Calculated properties

Ag2ZnF8 in P4/mcc; r2SCAN; mean Bader charge (Ag): 1.55 e; mean Bader charge (Zn): 1.58 e; mean Bader charge (F): -0.58 e
Na2Ni2PtO6 in C2/m; r2SCAN+U; mean Bader charge (Na): 0.88 e; mean Bader charge (Ni): 1.43 e; mean Bader charge (Pt): 1.59 e; mean Bader charge (O): -1.03 e
BaSnS3 in Pnma; r2SCAN+rVV10; mean Bader charge (Ba): 1.48 e; mean Bader charge (Sn): 1.68 e; mean Bader charge (S): -1.05 e
CaIrIn4 in Pmma; r2SCAN; mean Bader charge (Ca): 1.38 e; mean Bader charge (Ir): -1.46 e; mean Bader charge (In): 0.02 e